compound, symmetry, functional, result
WGa2B2, #44, PBEsol, mass per unit volume 9.290 g cm⁻³; mean nearest-neighbour distance 2.035 Å; a-axis length 3.204 Å; b-axis length 6.964 Å; lattice constant c 5.526 Å; Ga-site bond length averaged over the 7 nearest neighbours 2.425 Å
Cs2Te3, #36, r²SCAN, mass per unit volume 4.577 g cm⁻³; mean nearest-neighbour distance 3.222 Å; a-axis length 8.711 Å; b-axis length 12.35 Å; lattice constant c 8.753 Å; average distance from the Te site to the atoms in its nearest-neighbour shell 2.797 Å